* Mo₂N (I4₁/amd, tetragonal), free-standing [100] nanowire (d = 0.57 nm), 9 atoms per repeat, as Mo6N3: r2SCAN proportion of bulk bonds up to 2.51 Å long missing from the unrelaxed as-cut structure 28 %, fraction of undercoordinated atoms in the ideal bulk-cut structure 78 %
* clean (110) surface of RuAl, surface Ru atom (bonded to H, 6 Al and 4 Ru, and to Si of the adsorbate; 0.1 Å above the adsorbate-free surface's top heavy atom; one of 2 alike) beside reacted SiH3(NiPr2) (split into C6H15NSi (on Al and Ru) and 2 × H (on Ru)), coverage 1.00 per nm²: r2SCAN on r2SCAN+rVV10 geometries (remark: other products may be lower) net Bader charge of the ruthenium atom in the ground state -1.72 e, QTAIM charge of Ru in the presence of the core hole, including the hole's charge -1.61 e, range of initial-state Ru 3d5/2 core-level shifts among like atoms (max − min) 0.06 eV